DFT results

Al diffusion along the Σ7 (111) twist grain boundary in fcc Cu
functional: r²SCAN
remark: this method missed its lab check
total activation energy for diffusion along [32̄1̄]: 1.45 eV
total activation energy for diffusion along [145̄]: 1.46 eV
change in diffusion activation energy from bulk to boundary (direction of lowest activation energy): -0.43 eV
ΔQ + E_seg for the direction of lowest activation energy, with ΔQ = Qgb − Q_bulk: -0.51 eV

m-ZrO₂(1̄11) fluorinated to 18.0 F per nm², ligand transfer F* + SiCl4 → Cl* + SiFCl3, which hands Cl to a top Zr atom (originally bonded to 5 F and 3 O; already with 1 Cl in place of as many F), 1.33 nm² cell
functional: r2SCAN+rVV10
remark: this method missed its lab check on barriers; a higher saddle may lie on the way; the product has a lower form; the starting surface has a lower form; the surface is metastable, as it has a lower form
overall barrier including desorption (largest rise from any state to a later one): 1.62 eV

O/TiN(111) (1 ML in bulk-continuation N sites, 1/3 of the O present as OH), reacted CF2 (turned into CHF2 (with H from the slab, on O)), coverage 1.08 per nm²
functional: r2SCAN on r2SCAN+rVV10 geometries
remark: an idealized termination; other products may be lower
work function (WF) of the surface with the adsorbed species: 4.04 eV

In₂O₃ (Ia-3) doped with arsenic to 9.5×10²⁰ cm⁻³ (3.12% of the indium sites), periodic array of neutral dopants, site beside 6 O, at the undoped r2SCAN lattice, site symmetry 1, no spin-orbit coupling
functional: r²SCAN
remark: not checked against measurements; another form is close in energy, and other methods may prefer it; the conduction band edge is ill-defined
shift with doping of the lowest-lying state of the split conduction band minimum (CBM): -0.695 eV
lowest-sublevel spectral weight of the split conduction band minimum (CBM): 44 %
ΔEC on doping, 2nd-lowest sublevel of the split edge: 0.458 eV
spectral weight carried by the second-lowest level arising from the conduction-band-edge splitting: 53 %

interstitial hydrogen under the surface of ferromagnetic nickel(111), 2.1 H atoms/nm², most stable site 2.15 to 4.3 Å deep
functional: BEEF-vdW on rescaled rev-vdW-DF2 geometries
incorporation energy of H with μ_H = ½ E(H₂) (gas-phase molecule, negative if exothermic): 0.35 eV

Ag diffusion along the coincidence interface of Cu(111) with O-terminated α-quartz SiO2(0001), matched at 4:1 surface cells, rotated by 0°, SiO2 strained by 2.8% and 2.8%
functional: r²SCAN
remark: this method missed its lab check; an idealized interface
migration energy of the Ag–vacancy pair on Cu sites along [1̄01]: 1.29 eV
migration energy of the Ag–vacancy pair on Cu sites along [12̄1]: 1.29 eV
Ag interstitial(cy) migration barrier along [1̄01]: 1.54 eV
Ag interstitial(cy) migration barrier along [12̄1]: 1.54 eV

GaN(0001) with H background coverage around the reaction site, reaction NH3(g) + CH3* → NH2* + CH4(g) (exchange with a surface group; the molecule's H atom bonds to the surface group's C atom, and the rest of the molecule stays on the surface) at a surface Al atom next to Ga, H on three top atoms in four, a neighbouring Ga bears H, 1.05 nm² cell
functional: transition-state theory on HSE06-D3(BJ)//r2SCAN+rVV10
remark: not checked against measurements
common logarithm of the barrier-crossing frequency per free site, in s⁻¹, from the gas at 1 Torr and 1100 °C: 4.6
log10 of the rate coefficient in s⁻¹ for crossing the barrier out of the adsorbed state at 700 °C: 6.9
log10 of the rate coefficient in s⁻¹ for crossing the barrier out of the adsorbed state at 900 °C: 7.9
log10 of the rate coefficient in s⁻¹ for crossing the barrier out of the adsorbed state at 1100 °C: 8.7

β-phase Si₃N₄(0001) with surface group densities of 6.0 nm⁻² (NH₂) and 6.0 nm⁻² (NH), reaction N-SiH(NMe2)2* + NH2 → N-SiH(NH2)(NMe2)* + NMe2 (ligand's substitution by a radical; following N-H* + SiH(NMe2)3 → N-SiH(NMe2)2* + HNMe2; the grafted Si is bonded to one NH of the surface), 1.50 nm² cell
functional: transition-state theory on HSE06-D3(BJ)//r2SCAN+rVV10
remark: not checked against measurements; a barrierless path may exist; an electron probably moves on adsorption; the surface has already gained unpaired spins
log10 of the rate coefficient in s⁻¹ for crossing the barrier out of the adsorbed state at 100 °C: 7.5
log10 of the rate coefficient in s⁻¹ for crossing the barrier out of the adsorbed state at 200 °C: 8.7
log10 of the rate coefficient in s⁻¹ for crossing the barrier out of the adsorbed state at 300 °C: 9.5
log10 of the rate coefficient in s⁻¹ for crossing the barrier out of the adsorbed state at 400 °C: 10.1

clean (111) face of Y₂O₃ in the bixbyite structure, etch step CH3Cl(g) → CH3 (on 1 O) + Cl (on 3 Y) (CH3Cl breaking its C-Cl bond), 1.94 nm² cell
functional: r2SCAN+rVV10
remark: charges from the smooth valence density
transition-state Bader charge q of the reacting yttrium atom: 2.20 e
transition-state Bader charge q of the reacting oxygen atom: -1.31 e
transition-state Bader charge q of the reacting carbon atom: -0.07 e
transition-state Bader charge q of the reacting chlorine atom: -0.66 e

TiSi [Pnma], cleavage on the (010) plane, FeB-type structure, axes b < c < a, cut between atomic planes 1.82 Å apart, with Ti and Si outermost on both sides
functional: r²SCAN
remark: not checked against measurements
relaxed work of separation W_sep in the 1×1 surface cell (both surfaces combined): 4.03 J/m^2
sum of the unrelaxed surface energies of the two cleavage faces (γ1 + γ2): 4.45 J/m^2
maximum traction under rigid separation: 33.7 GPa
opening δ at σ_max: 0.6 angstrom
unrelaxed cleavage energy per broken bond: 0.90 eV

alpha-quartz SiO2 [P3221], C on Si's site next to a vacancy of O, net spin 0 μB at charge +2 and 1 μB at charge +1, in a metastable form at charge +2
functional: HISS + one-dimensional multiphonon theory with HSE06 coupling
remark: one charge is never the lowest (negative U); the carrier changes its orbital on the way; one vibration describes it poorly; from an extrapolated curve; other routes probably dominate; such values missed their lab check badly, and real capture can be far faster
σn (direct multiphonon, 300 K, q = +2): 1.4e-15 cm²

oxygen vacancy with F added, close to the interface between Al₂O₃ and 4H-SiC(0001), 0.8 Å into the amorphous Al2O3 from interface 1, the Si face, (0001), of 4H-SiC against Al2O3
functional: HISS
remark: one site in one model; shallow levels aren't counted; includes a wider rearrangement of the stack
favored charge state with the Fermi energy at the 4H-SiC VBM: 1 e
stable charge state at the CBM of 4H-SiC: -1 e

bare rutile GeO2(110), ordered monolayer of the carboxylic acid C7H6O2 (R-COOH → RCOO* + H*, R = phenyl, H* on a surface anion), 2.8 molecules per nm², 1 per cell
functional: BEEF-vdW on rev-vdW-DF2 geometries
remark: not checked against measurements; sensitive to the slab's thickness
reaction energy per molecule relative to the uncoated surface and gas-phase molecules (negative = favorable): -1.73 eV

one O₂ molecule on free-standing graphene containing a divacancy with 4 N atoms substituted at its rim
functional: RPBE-D3(0) on r2SCAN+rVV10 geometries
remark: r2SCAN+rVV10 missed its lab check on the few such cases measured; one such state, which may not be the lowest
energy of the dissociated, chemisorbed fragments relative to the free molecule: -0.035 eV

the reaction N2H4* → NH2NH* + H* on Mo(110) precovered with 1.7 C6H6 per nm², 1.75 nm² cell
functional: rev-vdW-DF2
remark: this method missed its lab check on clean surfaces' barriers
intrinsic activation energy of the surface step, from the adsorbed reactant: 0.49 eV
reverse barrier height, Eb,rev, from products at infinite separation on the surface: 1.81 eV

gas-phase dissociative ionization e⁻ + AlMe2(NC4H8) → AlMe(NC4H8) + CH3⁺ + 2 e⁻, ligand: pyrrolidino
functional: ωB97M-V//ωB97X-D3(BJ)
remark: not checked against measurements
thermochemical threshold Eth(0 K): 13.44 eV